Computed values

crystal; space group; case; experiment; functional; remark; E_surf [J/m^2]
(110) ordered Mg₀.₅Zn₀.₅Te surface; Pmc2₁, no. 26; 3.9 Å film; -; DFT (PBE); -; 0.21
Ti; P6/mmm; (10-10) surface, 14.5 Å film; Ti (phase not stated): mean surface energy 1.7 J/m² (high temperature, printed temperature unit doubtful); rev-vdW-DF2; doubtful: it includes the strain energy of another functional's geometry; 2.56
(001) FeB-type TiSi surface; Pnma, no. 62; 5.0 Å film; -; DFT (PBE); -; 2.37
(001) MoAl₁₂ surface; Im3̄, no. 204; 3.8 Å film; -; MACE-MPA-0 (machine-learned potential); -; 1.24
(110) rock-salt ZrN surface; Fm3̄m, no. 225; 8.1 Å film; -; DFT (PBE); -; 2.61
Li3YBi2; P-3m1; (10-10) surface, 16.1 Å film; -; PET-OMAD-S (machine-learned potential); -; 0.85
AgTaO3; R-3c; (11-20) surface, 10.9 Å film; -; DFT (LDA); doubtful: it includes the strain energy of another functional's geometry; 1.30
(110) ordered Ga₀.₅Al₀.₅N surface; P4/mmm, no. 123; 12.4 Å film; -; r²SCAN+SOC; -; 1.25
(001) simple cubic Ge surface; -; 13.5 Å film; Ge (Fd-3m): surface energy 1.06 J/m² ({111} implied); DFT (PBE); -; 0.43
(112̄0) FePd surface; R3̄m, no. 166; 6.8 Å film; -; PET-OMat-S (machine-learned potential); -; 1.74
PtNiGe2; Pmc21; (010) surface, 6.1 Å film; -; PET-OMat-S (machine-learned potential); -; 1.44
(101̄0) wurtzite HgTe surface; -; 12.0 Å film; -; DFT (PBE); -; 0.10
In3Ga2As4Sb; Imm2; (100) surface, 6.4 Å film; -; PBE+D3(BJ); doubtful: it includes the strain energy of another functional's geometry; 0.68
Cd2SeTe; P3m1; (11-20) surface, 6.8 Å film; -; DFT (PBE); -; 0.20
wurtzite MgSe; P63mc; (10-10) surface, 11.0 Å film; -; r²SCAN+D3(BJ); doubtful: it includes the strain energy of another functional's geometry; 0.62
(110) Li₂AgAl surface; F4̄3m, no. 216; 4.4 Å film; -; DFT (PBE); doubtful: it includes the strain energy of another functional's geometry; 0.85